DFT results

Ca<sub>8</sub>PtGe<sub>15</sub>O<sub>40</sub> in C2 | r2SCANh | magnetization M: 0.00 Bohr magnetons per atom